1. gas-phase formation of NbH<sub>4</sub>Cl and BH<sub>2</sub>Cl from NbH<sub>3</sub>Cl<sub>2</sub> and BH<sub>3</sub> via ligand exchange: collision-limit rate theory on ωB97M-V//ωB97X-D3(BJ) (remark: not checked against measurements; no saddle was found, and the real rate may be far lower; the pair may be trapped as a complex) upper limit to log10 of the reaction efficiency k/k<sub>coll</sub> at 100 °C (high-pressure limit) -14.2, upper limit to log10 of the reaction efficiency k/k<sub>coll</sub> at 200 °C (high-pressure limit) -11.0, upper limit to log10 of the reaction efficiency k/k<sub>coll</sub> at 300 °C (high-pressure limit) -8.9, upper limit to log10 of the reaction efficiency k/k<sub>coll</sub> at 400 °C (high-pressure limit) -7.4
2. abstraction reaction Al(C<sub>2</sub>H<sub>5</sub>)<sub>3</sub> + Br → Al(CH<sub>3</sub>CH)(C<sub>2</sub>H<sub>5</sub>)<sub>2</sub> + HBr in the gas phase: collision-limit rate theory on ωB97M-V//ωB97X-D3(BJ) (remark: no saddle was found, and the real rate may be far lower; the pair may be trapped as a complex) upper limit to log10 of the reaction efficiency k/k<sub>coll</sub> at 100 °C (high-pressure limit) -2.1, upper limit to log10 of the reaction efficiency k/k<sub>coll</sub> at 200 °C (high-pressure limit) -1.3, upper limit to log10 of the reaction efficiency k/k<sub>coll</sub> at 300 °C (high-pressure limit) -0.8, upper limit to log10 of the reaction efficiency k/k<sub>coll</sub> at 400 °C (high-pressure limit) -0.5
3. the gas-phase protolysis Al(CH3O)F2 + CH3OH → Al(CH3O)2F + HF: collision-limit rate theory on ωB97M-V//ωB97X-D3(BJ) (remark: this method missed its lab check on rates; no saddle was found, and the real rate may be far lower; the pair may be trapped as a complex) upper limit to log10 of the reaction efficiency k/k<sub>coll</sub> at 100 °C (high-pressure limit) -7.1, upper limit to log10 of the reaction efficiency k/k<sub>coll</sub> at 200 °C (high-pressure limit) -5.9, upper limit to log10 of the reaction efficiency k/k<sub>coll</sub> at 300 °C (high-pressure limit) -5.0, upper limit to log10 of the reaction efficiency k/k<sub>coll</sub> at 400 °C (high-pressure limit) -4.5
4. homogeneous gas-phase protolytic reaction between WO(NH<sub>2</sub>)F<sub>3</sub> and NH<sub>3</sub> producing WO(NH<sub>2</sub>)<sub>2</sub>F<sub>2</sub> and HF: collision-limit rate theory on ωB97M-V//ωB97X-D3(BJ) (remark: this method missed its lab check on rates; no saddle was found, and the real rate may be far lower) upper limit to log10 of the reaction efficiency k/k<sub>coll</sub> at 100 °C (high-pressure limit) -6.6, upper limit to log10 of the reaction efficiency k/k<sub>coll</sub> at 200 °C (high-pressure limit) -5.4, upper limit to log10 of the reaction efficiency k/k<sub>coll</sub> at 300 °C (high-pressure limit) -4.5, upper limit to log10 of the reaction efficiency k/k<sub>coll</sub> at 400 °C (high-pressure limit) -3.9
5. the gas-phase ligand exchange Ga(C2H5)(CH3)2 + Al(CH3)3 → Ga(CH3)3 + Al(C2H5)(CH3)2: collision-limit rate theory on ωB97M-V//ωB97X-D3(BJ) (remark: not checked against measurements; no saddle was found, and the real rate may be far lower) upper limit to log10 of the reaction efficiency k/k<sub>coll</sub> at 100 °C (high-pressure limit) -0.6, upper limit to log10 of the reaction efficiency k/k<sub>coll</sub> at 200 °C (high-pressure limit) -0.5, upper limit to log10 of the reaction efficiency k/k<sub>coll</sub> at 300 °C (high-pressure limit) -0.5, upper limit to log10 of the reaction efficiency k/k<sub>coll</sub> at 400 °C (high-pressure limit) -0.5
6. gas-phase formation of AlH<sub>2</sub>Cl and BH<sub>2</sub>CH<sub>3</sub> from AlH(CH<sub>3</sub>)Cl and BH<sub>3</sub> via ligand exchange: collision-limit rate theory on ωB97M-V//ωB97X-D3(BJ) (remark: not checked against measurements; no saddle was found, and the real rate may be far lower; the pair may be trapped as a complex) upper limit to log10 of the reaction efficiency k/k<sub>coll</sub> at 200 °C (high-pressure limit) -0.1, upper limit to log10 of the reaction efficiency k/k<sub>coll</sub> at 300 °C (high-pressure limit) -0.1, upper limit to log10 of the reaction efficiency k/k<sub>coll</sub> at 400 °C (high-pressure limit) -0.1
7. homogeneous gas-phase protolytic reaction between TaH<sub>3</sub>F<sub>2</sub> and H<sub>2</sub> producing TaH<sub>4</sub>F and HF: collision-limit rate theory on ωB97M-V//ωB97X-D3(BJ) (remark: this method missed its lab check on rates; no saddle was found, and the real rate may be far lower) upper limit to log10 of the reaction efficiency k/k<sub>coll</sub> at 100 °C (high-pressure limit) -29.2, upper limit to log10 of the reaction efficiency k/k<sub>coll</sub> at 200 °C (high-pressure limit) -22.8, upper limit to log10 of the reaction efficiency k/k<sub>coll</sub> at 300 °C (high-pressure limit) -18.6, upper limit to log10 of the reaction efficiency k/k<sub>coll</sub> at 400 °C (high-pressure limit) -15.6
8. gas-phase formation of Hf(CH<sub>3</sub>)<sub>3</sub>I and Al(CH<sub>3</sub>)<sub>2</sub>I from Hf(CH<sub>3</sub>)<sub>2</sub>I<sub>2</sub> and Al(CH<sub>3</sub>)<sub>3</sub> via ligand exchange: collision-limit rate theory on ωB97M-V//ωB97X-D3(BJ) (remark: not checked against measurements; no saddle was found, and the real rate may be far lower) upper limit to log10 of the reaction efficiency k/k<sub>coll</sub> at 100 °C (high-pressure limit) -3.2, upper limit to log10 of the reaction efficiency k/k<sub>coll</sub> at 200 °C (high-pressure limit) -2.3, upper limit to log10 of the reaction efficiency k/k<sub>coll</sub> at 300 °C (high-pressure limit) -1.8, upper limit to log10 of the reaction efficiency k/k<sub>coll</sub> at 400 °C (high-pressure limit) -1.4